Crystal, Method, Remark, Result
Mg migration along the hcp Ru (11-22)[1-100] symmetric tilt GB, RPBE, the same calculation in r2SCAN missed its lab check, energy of the substitutional Mg above the most stable state of Mg there 0.00 eV; energy of the pair of substitutional Mg and a vacancy on Ru sites above the most stable state of Mg there 1.78 eV
Mg GB diffusion in bcc Mo (along the Σ3(112)[1-10] STGB), PBEsol, the same calculation in r2SCAN missed its lab check, energy of the substitutional Mg above the most stable state of Mg there 0.00 eV; energy of the pair of substitutional Mg and a vacancy on Mo sites above the most stable state of Mg there 2.44 eV